When a free-standing 2D crystal of GeBiTe3 (P-31m, No. 162) (4-layer stack) is calculated with rMS-RPBEl, the computed band gap is 0.6 eV. We ran HSE on PtAu2Zn (P4mm) and found that its bulk modulus is 157 GPa. We ran r2SCAN-L on Zr_{Ti} (13-fold site) in Ti6FeIn2 (P-62m, No. 189) (substitution level 1/18) and found that its density of states within about 0.4 eV of the Fermi level is 1.201 states/eV per atom. When Sn_{In} (site 2 of 3) in In3GaAl2As6 (Cm, No. 8) (substitution level 1/9) is calculated with DFT-LDA (remark: doubtful: it includes the strain energy of another functional's geometry), the substitution energy is 1.0 eV. We ran r2SCAN+SOC on neutral V_{Ag} (next to 2 Zn) in Ca2Ag5Zn2 (P4/mmm, No. 123) (36-atom supercell, elemental reference states) (remark: doubtful: it includes the strain energy of another functional's geometry) and found that its formation energy is 0.6 eV. When Sn substituting for Sb in K4Cu2SbBi (Amm2) (1 in 4) is calculated with GGA-PBEsol (remark: doubtful), the net spin moment of the cell is 0.500 μB and the largest spin moment on one atom is 0.073 μB. We ran MACE-MPA-0 (machine-learned potential) on ordered CoGa0.5Al0.5(110) surface (Fm-3m, No. 225) (4.0 Å thick film) and found that its surface energy is 1.9 J/m2. We ran r²SCAN on MgTaN2 (I41/amd) and found that its density of states within about 0.4 eV of the Fermi level is 0.190 states/eV per atom.